{"compound": "gallium aluminum arsenide Ga7AlAs8", "space_group": "F-43m, no. 216", "system": "Mo_i center, alloy with an ordered atomic arrangement", "method": "DD-RSH-CAM", "distance from the Mo atom to its nearest neighbour, Ga (charge +2) [Å]": 2.57, "distance from the Mo atom to its nearest neighbour, Ga (charge +1) [Å]": 2.55, "distance from the Mo atom to its nearest neighbour, Ga (charge 0) [Å]": 2.54}